Computed values

| Compound | Symmetry | System | Method | Remark | Quadrupole coupling constant C$_Q$(²⁷Al) [MHz] | η | Local spin population from Voronoi analysis [electrons] | PAW-sphere s spin population of the atom [electrons] | Site-projected net spin of p character (PAW sphere) [electrons] | Integrated d spin density inside the atomic PAW sphere [electrons] |
|---|---|---|---|---|---|---|---|---|---|---|
| α-Al$_2$O$_3$ | R-3c | defect pair of a vacancy on the Al sublattice and substitutional Hf on the Al site, charge +2, spin 2, about C1 symmetry, nucleus: Al with 6 O at 1.82 to 1.95 Å, 1.95 Å from the atom with the most spin, mean of 2 alike | HSE06 hybrid DFT | the ground state is unsure | -3.05 | 0.86 | -0.009 | -0.004 | -0.007 | -0.001 |
| wurtzite AlN | P63mc | Si on Al's site next to a vacancy of Al, charge +1, spin 3/2, about C1 symmetry, nucleus: Al with 4 N at 1.86 to 1.92 Å, 4.6 Å from the atom with the most spin | HSE06 hybrid DFT | the ground state is unsure | -4.75 | 0.62 | -0.003 | -0.003 | -0.006 | 0.004 |